{"formula": "NaSc(BH4)4", "sg": "Cmcm", "xc": "DFT (r2SCAN)", "D_calc [g/cm³]": 0.99}
{"formula": "ScHfZr2P4", "sg": "P2/m", "xc": "DFT (r2SCAN)", "Hf NQCC (absolute value) [MHz]": 203, "maximum hafnium nuclear quadrupole resonance (NQR) frequency [MHz]": 42.9}
{"formula": "La8As3SeS4", "sg": "R-3m", "xc": "r2SCAN+rVV10", "real relative permittivity (n² − k²) at 633 nm": 3.2, "absorptive part ε_2 of the complex permittivity for 633 nm light": 1.4}
{"formula": "Sr3Th2ZrAs6", "sg": "C2/m", "xc": "r2SCAN+rVV10", "nearest-neighbour Zr–As distance [Å]": 2.83, "nearest-neighbour Th–As distance [Å]": 2.97, "nearest-neighbour Sr–As distance [Å]": 3.11}